Computed values

formula, space group, method, density [g/cm³], mean distance to the nearest neighbour [Å], lattice constant a [Å], lattice constant c [Å], mean distance from the P site to its 6 nearest neighbours [Å]
Zr3PO, R-3, DFT-r2SCAN, 6.122, 2.322, 5.922, 17.18, 2.562